Computed values

Compound	Space group	Theory	Remark	Result
Sr₃Pu₂HfAs₆	#12	r2SCAN+rVV10	-	atomic volume 27 Å³ per atom
RbNaSnF₆	#60	DFT (r2SCAN)	-	electron effective mass for density of states calculations 0.68 m_0; Nc at room temperature 1.4e+19 per cm³; spacing of the two lowest CBs 0.50 eV; hole effective mass 41 m_0; hole density-of-states effective mass 18 m_0; effective valence band density of states (300 K) 1.9e+21 per cm³
ZrMoGe	#62	DFT (r2SCAN)	-	distance between the nearest molybdenum and germanium atoms 2.58 angstrom; distance between the nearest zirconium and germanium atoms 2.77 angstrom
Ta₃W₃B₄	#38	DFT (r2SCAN)	-	Ta 5d contribution to N(EF) in states per eV per Ta atom 0.39; W 5d contribution to N(EF) in states per eV per W atom 0.49; B 2p contribution to N(EF) in states per eV per B atom 0.094
Ca3Pd3Ga8	Immm	DFT (r2SCAN)	-	ε2^inter(3 eV) 16; ε2^inter(5 eV) 5.7
Mg₂RhSi₃	#194	DFT (r2SCAN)	-	calculated band gap 0.0 eV
ZrTa₂Ir₉	#123	DFT (r2SCAN)	-	real part ε1 of the complex permittivity for 633 nm light 18; imaginary permittivity ε″ at 633 nm 21
Rb₃Ca₂PuO₆	#12	r2SCAN+U	-	site-resolved magnetic moment (Pu) 2.82 μ_B
K₂Zn₂(SO₄)₃	#198	hybrid DFT (HSE06)	-	calculated minimum direct band gap 6.89 eV; calculated band gap in the presence of spin-orbit coupling 6.85 eV
SrIrPdGaSn	P4/nmm	DFT (r2SCAN)	-	ratio of absorption cross-section to particle volume for a small sphere suspended in water at wavelengths of 400 to 700 nm 28 μm²/μm³; ratio of absorption cross-section to particle volume for a small sphere suspended in water at wavelengths of 700 to 1350 nm 5.7 μm²/μm³
ScHfPt₄Ga₂	#187	DFT (r2SCAN)	metallic, and in good metals electrons carry most of the heat	Pugh's ratio B/G 2.95; longitudinal sound velocity vL 4.34 km s⁻¹; shear-wave speed cs 2.09 km s⁻¹; average sound velocity 2.35 km s⁻¹; Debye temperature θD 272 K; glass limit of κ_lat 0.72 W/m-K
Sr₂IrGa₃	#194	DFT (r2SCAN)	metallic, and in good metals electrons carry most of the heat	Pugh's ratio B/G 1.45; longitudinal sound velocity vL 4.04 km s⁻¹; shear-wave speed cs 2.42 km s⁻¹; average sound velocity 2.68 km s⁻¹; Debye temperature θD 288 K; glass limit of κ_lat 0.65 W/m-K